Calculated properties

Within r2SCAN+rVV10, Mg3In2F8 (space group C2/m) is found to have a calculated layer band gap of 4.46 eV and a calculated layer least direct gap of 4.56 eV.

CrBr<sub>3</sub> (space group R-3, no. 148) was studied in r2SCAN+U+rVV10, where its calculated layer band gap equals 2.28 eV and its calculated layer least direct gap within one spin equals 2.29 eV.

Within HSE06 hybrid DFT, CuAsSe<sub>2</sub> (space group Cm, no. 8) is found to have a calculated layer band gap of 0.56 eV.

TmN<sub>3</sub>O<sub>9</sub> (space group P2<sub>1</sub>/c, no. 14) was studied in HSE06 hybrid DFT (remark: 4f levels left out), where its calculated layer band gap equals 5.36 eV.

Within HSE06 hybrid DFT, HfSnS4 (space group P2/m) is found to have a calculated layer band gap of 1.20 eV.

Within HSE06 hybrid DFT, OsKOCl<sub>4</sub> (space group C2/m, no. 12) is found to have a calculated layer band gap of 1.63 eV.

Within HSE06 hybrid DFT, ThBaBr<sub>6</sub> (space group Pmma, no. 51) is found to have a calculated layer band gap of 4.05 eV.

Within HSE06 hybrid DFT, ThSrBr<sub>6</sub> (space group Pmma, no. 51) is found to have a calculated layer band gap of 3.83 eV.

BiMo2O7(O3) (space group P21/m) was studied in HSE06 hybrid DFT, where its calculated layer band gap equals 3.39 eV.

Within HSE06 hybrid DFT, ZrTe<sub>2</sub>S<sub>6</sub> (space group C2/m, no. 12) is found to have a calculated layer band gap of 1.55 eV.

Cu<sub>2</sub>MoO<sub>7</sub>Se (space group P2<sub>1</sub>/c, no. 14) was studied in HSE06 hybrid DFT, where its calculated layer band gap equals 3.91 eV.

Pb(PF6)2 (space group P-4m2) was studied in r2SCAN+rVV10, where its calculated layer band gap equals 7.14 eV, its calculated layer least direct gap equals 7.27 eV and its calculated layer band gap with spin-orbit coupling equals 5.85 eV.

PbC<sub>12</sub>N<sub>4</sub>H<sub>10</sub>Br<sub>2</sub> (space group P-1, no. 2) was studied in HSE06 hybrid DFT, where its calculated layer band gap equals 1.56 eV.

Within HSE06 hybrid DFT, GaSe<sub>2</sub> (space group P-1, no. 2) is found to have a calculated layer band gap of 1.69 eV.

SnS (space group P-1) was studied in HSE06 hybrid DFT, where its calculated layer band gap equals 2.30 eV.

Ba<sub>2</sub>SeI<sub>2</sub> (space group R-3m, no. 166) was studied in HSE06 hybrid DFT, where its calculated layer band gap equals 3.82 eV.

Si<sub>2</sub>HI (space group P2<sub>1</sub>, no. 4) was studied in HSE06 hybrid DFT, where its calculated layer band gap equals 1.99 eV.

Mg<sub>2</sub>GeSe<sub>4</sub> (space group I-42m, no. 121) was studied in HSE06 hybrid DFT, where its calculated layer band gap equals 3.48 eV.

AuGeTe (space group Pmn2<sub>1</sub>, no. 31) was studied in r2SCAN+rVV10, where its calculated layer band gap equals 0.00 eV.

Within HSE06 hybrid DFT, C<sub>2</sub>H<sub>5</sub>Li<sub>2</sub>NO<sub>6</sub>S (space group Pna2<sub>1</sub>, no. 33) is found to have a calculated layer band gap of 6.13 eV.

Within r2SCAN+rVV10, GaTe (space group R3m, no. 160) is found to have a calculated layer band gap of 1.85 eV, a calculated layer least direct gap of 2.38 eV and a calculated layer band gap with spin-orbit coupling of 1.71 eV.

Bi<sub>2</sub>SeSI<sub>2</sub> (space group Pm, no. 6) was studied in HSE06 hybrid DFT, where its calculated layer band gap equals 2.30 eV.

PtPdTe<sub>4</sub> (space group P2/m, no. 10) was studied in HSE06 hybrid DFT, where its calculated layer band gap equals 0.47 eV.

Within HSE06 hybrid DFT, SrSHCl (space group C2/m, no. 12) is found to have a calculated layer band gap of 5.39 eV.

Within HSE06 hybrid DFT, Mn<sub>2</sub>Cl<sub>3</sub>F (space group C2/m, no. 12) is found to have a calculated layer band gap of 4.98 eV.

Within HSE06 hybrid DFT, WAg<sub>2</sub>S<sub>4</sub> (space group P-42m, no. 111) is found to have a calculated layer band gap of 2.30 eV.

Within r2SCAN+rVV10, PdTeO<sub>3</sub> (space group P2<sub>1</sub>/m, no. 11) is found to have a calculated layer band gap of 1.32 eV, a calculated layer least direct gap of 1.65 eV and a calculated layer band gap with spin-orbit coupling of 1.29 eV.

Within r2SCAN+rVV10, C9H6CoN6O2 (space group C2/m) is found to have a calculated layer band gap of 1.46 eV.

InSbS (space group C2/m, no. 12) was studied in HSE06 hybrid DFT, where its calculated layer band gap equals 2.51 eV.

YSbBr<sub>6</sub> (space group C2, no. 5) was studied in r2SCAN+rVV10, where its calculated layer band gap equals 3.61 eV, its calculated layer least direct gap equals 3.66 eV and its calculated layer band gap with spin-orbit coupling equals 3.29 eV.

InPtTe<sub>4</sub> (space group C2/m, no. 12) was studied in r2SCAN+rVV10, where its calculated layer band gap equals 0.00 eV.

P2TeSe6 (space group R3) was studied in HSE06 hybrid DFT, where its calculated layer band gap equals 2.08 eV.